Computed values

According to r²SCAN (VASP), Mg on Sc's site at the antiphase boundary on (111) in Al3Sc (space group Pm-3m) (with a shift of 1/2[1-10], relative to its site in the bulk) (remark: not checked against measurements; the reference site may not be converged) has a segregation energy at a site with 11 aluminum and 1 scandium neighbours, 1.2 Å from the fault centre of -0.501 eV, an E_seg (3.5 Å from the fault midplane, coordinated by 12 Al) of -0.158 eV, an E_seg (5.9 Å from the fault midplane, coordinated by 12 Al) of 0.001 eV and an E_seg (8.3 Å from the fault midplane, coordinated by 12 Al) of -0.038 eV. According to LC-ωPBE-D3(BJ)/SMD//B3LYP-D4, the aqueous cleavage of the Si-O bond of Si(SiH3)3-OH (a cluster model of silicon) by water (helped by H3PO4) (3 further explicit waters, etchant at 1 mol/L, direct path with no adduct) (remark: this method missed its lab check) has a complexation free energy at 25 °C (reactant complex minus separated reactants) of 14.0 kJ mol⁻¹, a transition-state free energy relative to infinitely separated reactants at 25 °C (new Si–O bond forms as old Si–O bond breaks, with 2 H transfers) of 70.4 kJ mol⁻¹ and a G(product complex) − G(separated reactants) at 25 °C of 16.5 kJ mol⁻¹. At the ωB97X-D3(BJ) level, gaseous FeCpMe(CO)2⁻ (doublet, anion of: dicarbonyl(cyclopentadienyl)(methyl)iron) shows a shortest center-to-ligand Fe-C distance of 1.749 angstrom, a longest Fe(center)–C(ligand) distance of 2.350 angstrom, a θ_min(C–Fe–C) of 88 degrees, a maximum C-Fe-C angle of 96 degrees, a θ_min(C–Fe–Cp) of 121 degrees and a greatest angle between the Fe–C and Fe–Cp vectors of 127 degrees. At the LAK on r²SCAN geometries level, a Zn atom (bonded to 4 O; 3.65 Å from the defect) at an O vacancy holding one H (charge +1; as H on metal; the missing O was bonded to 1 Ga and 2 Zn; nearest metals Zn at 1.7 Å, Zn at 2.0 Å, Ga at 2.9 Å, Ga at 3.0 Å and Ga at 3.4 Å) in non-crystalline Ga-Zn oxide of metal composition Ga:Zn = 1:1 (remark: such values missed their lab check; a learned potential made the glass) shows a zinc-67 quadrupolar coupling C_Q of 32.5 MHz.